r2SCAN meta-GGA predicts that an isolated Ga impurity in hcp Co in P63/mmc has a solution energy of Ga on the Co site of -0.09 eV, an enthalpy of solution of Ga substituting for Co at the solubility limit of 0.29 eV and a ΔV per Ga-for-Co substitution of 2.1 Å^3.